According to AM05, Na$_3$Hg$_2$In$_3$Te$_8$ in P-4, #81 has a conduction-band effective mass of 0.13 mₑ.